| Compound | Case | Functional | Remark | ¹⁷O C_Q [MHz] |
|---|---|---|---|---|
| InGaZnO₄ (amorphous) | O atom (bonded to 3 In and 1 Ga; to 2 In and 1 Ga without the defect; 2.78 Å from the defect) at interstitial H (charge -1; as H on metal; nearest metals Zn at 1.8 Å, In at 2.0 Å, Ga at 2.8 Å, Ga at 3.1 Å and In at 3.2 Å) | LAK on r²SCAN geometries | such values missed their lab check; a learned potential made the glass; usually not the lowest form at this charge | -3.73 |